Calculated properties

MACE-MPA-0 (machine-learned potential) predicts that LaMgAuAg [R3m, no. 160] has a formation energy of -0.5 eV/atom. MACE-MPA-0 (machine-learned potential) gives GePbCSn [P-4m2, no. 115] a formation energy of 0.7 eV/atom. DFT-PBEsol predicts that Zn3Y6Al2In [Immm] has a formation energy of -0.4 eV/atom. DFT (r2SCAN) gives Sc4TiVPd6 [C2/m] (remark: doubtful) a formation energy of -0.7 eV/atom. AM05 gives TiPtAu2 [Cmcm, no. 63] (remark: doubtful: it includes the strain energy of another functional's geometry) a formation energy of -0.5 eV/atom. r2SCAN+rVV10 predicts that Hg2Zn4Se3Te3 [P3m1, no. 156] has a formation energy of -0.5 eV/atom. AM05 predicts that ordered Sc0.625Ga0.375N [Pmmm, no. 47] (remark: doubtful: it includes the strain energy of another functional's geometry) has a formation energy of -1.4 eV/atom. BLYP predicts that NbNi4Ga [C2/m, no. 12] (remark: doubtful: it includes the strain energy of another functional's geometry) has a formation energy of -0.2 eV/atom.